We ran r²SCAN on fluorine substituting for oxygen in amorphous indium gallium oxide with In:Ga = 2:1 (O site, originally CN = 3 with r(O–Ga) = 1.92, 1.94 Å and r(O–In) = 2.06 Å, EC − EF = 0, w.r.t. ½F2 and ½O2) (remark: a learned potential made the glass; not checked against measurements; one site in one model; in a larger cell the conduction band may take its electrons) and found that its charged-state formation energy (q = -1) is 0.86 eV.

We ran ωB97M-V//ωB97X-D3(BJ) on Br atom loss from gaseous AlFBr to form AlF (remark: not checked against measurements) and found that its D_0 is 1.98 eV.

When Ru_B in HfB2 in P6/mmm (chemical potentials bounded by the elemental phases or spontaneous vacancy formation, competing compounds not considered) is calculated with r²SCAN (remark: not checked against measurements; may not be converged with the cell's size), the solution energy of Ru under Hf-rich conditions, relative to bulk Ru is 4.49 eV and the solution energy of Ru under B-rich conditions, relative to bulk Ru is 6.09 eV.

When interstitial H at the Σ5 (310)[001] symmetric tilt grain boundary in θ-CuAl2 (one solute per 0.91 nm² of boundary area) is calculated with r²SCAN (remark: not checked against measurements), the change in Griffith work of interfacial separation per solute atom (Rice-Wang, negative if embrittling), solute at the energetically preferred site on either fracture surface is -0.78 eV, the segregation-induced change in ideal work of fracture per unit area, solute at its most stable site on either fracture surface is -0.14 J/m^2 and the surface segregation energy from an interstitial site in bulk CuAl2, solute at its most stable site on either fracture surface (negative if bound) is -0.75 eV.

We ran ωB97M-V//ωB97X-D3(BJ) on the gas-phase reaction SiHClBrI⁻ → SiHBrI + Cl⁻ (remark: not checked against measurements) and found that its energy change on dissociation at 0 K is 2.10 eV.

When an O atom (bonded to 1 In, 1 Ga and 1 Zn at 1.82 to 2.17 Å) in low-density non-crystalline InGaZnO4 (mass density 5.24 g/cm³) (melt-quench model no. 1, without defects) is calculated with HSE06 on r2SCAN geometries (remark: such values missed their lab check; a learned potential made the glass), the NQCC C_Q for ¹⁷O is 5.03 MHz.

We ran transition-state theory on ωB97M-V//r2SCAN+rVV10 on tetrakis(dimethylamido)hafnium adsorbed on a full inhibitor layer of butyltrihydroxysilane (bound by Si(nBu)(OH)3 + NH2* → SiC4H11O3* + NH3; 3.4 per nm²), less one molecule per cell, on amorphous Si3N4 surface with 4.3 NH2 nm⁻² and 4.3 NH nm⁻² (simulation cell cross-section 1.16 nm²) (remark: not checked against measurements; one patch of a glass that a learned potential made; the reference layer relaxed to a lower form; the slab has a lower form; with estimated vibrations) and found that its Arrhenius Ea for molecular desorption at 250 °C is 1.25 eV, its log10 of the first-order rate constant for molecular desorption in s⁻¹ at 150 °C is 4.2, its log10 of the first-order rate constant for molecular desorption in s⁻¹ at 250 °C is 7.0 and its log10 of the first-order rate constant for molecular desorption in s⁻¹ at 350 °C is 9.0.

When Ru(acac)3 adsorbed on Ru/Si-terminated CsCl-type RuSi(110) (acac: acetylacetonate) is calculated with rev-vdW-DF2 (remark: this method missed its lab check), the adsorption energy (negative values indicate binding) is -1.25 eV and the formation energy taking Ru(s), CH4(g), H2O(g) and H2(g) as the reference states is 15.82 eV.

When a C atom (in C12H10Mo; bonded to H and 2 C, and to Ru of the surface) of reacted Mo(C6H6)2 (split into C12H10Mo (on Ru) and 2 × H (on Ru)) on clean (0001) surface of ruthenium (at a coverage of 0.99/nm²) is calculated with RPBE ΔSCF on r2SCAN+rVV10 geometries (remark: its lab check passed, but had no case like this; other products may be lower), the carbon 1s electron binding energy below the Fermi level after calibration against a single experimental peak is 284.34 eV.

We ran ωB97M-V//ωB97X-D3(BJ) on the gas-phase dissociation SiMe(NCO)⁻ → Si(NCO)⁻ + CH3 (remark: not checked against measurements) and found that its energy change on dissociation at 0 K is 2.79 eV.

When an isolated slab with 5 metal-atom layers built from bulk ferroelectric Pca21 HfO2 in the (111) orientation (1×2 slab, polar c axis, 3 added F⁻ at the positive face and as many F on O sites at the negative face per 90 Å² cell) is calculated with r2SCAN+rVV10 (remark: not checked against measurements), the ECoN in cation layer 1 (numbered from the positive face of the polarization) is 5.9, the ECoN in cation layer 2 (numbered from the positive face of the polarization) is 6.9, the ECoN in cation layer 3 (numbered from the positive face of the polarization) is 6.8, the ECoN in cation layer 4 (numbered from the positive face of the polarization) is 6.7 and the ECoN in cation layer 5 (numbered from the positive face of the polarization) is 6.0.

When Si–N bond cleavage by HF together with H3O⁺ in the silicon nitride cluster model SiF3-N(SiH3)2 in aqueous solution (1 M pre-complexed etchant, +3 explicit H2O, associative route, alternative to the lowest route found) is calculated with r2SCAN-D4/SMD//B3LYP-D4 (remark: this method missed its lab check; ωB97M-V's Si-N barriers are far below those from measured etch rates), the activation free energy at 25 °C (largest rise from the reactants or any earlier minimum) is 47.1 kJ mol⁻¹.